{"formula": "Sn3PtS7Se", "sg": "R3m", "case": "+0.5% strain applied along the [0001] axis", "xc": "GGA-PBEsol", "remark": "without LO-TO splitting", "highest Γ-point phonon frequency [1/cm]": 335}
{"formula": "Ni3CdGe4O8", "sg": "Pm", "xc": "r²SCAN", "remark": "not the ground state", "calculated energy band gap [eV]": 0.0}
{"formula": "NbWO4", "sg": "Cmmm", "case": "-0.75% strain applied along the [100] axis", "xc": "PET-OMAD-S (machine-learned potential)", "strain energy [meV per atom]": 1.097, "longitudinal stress in uniaxial tension (+) or compression (−) [GPa]": -4.171}
{"formula": "ordered Sr2Hg0.5Cd0.5Ge", "sg": "R-3m", "case": "(11-20) in-plane biaxial strain of -1%", "xc": "GGA-PBE", "cell volume per atom [A^3/atom]": 31}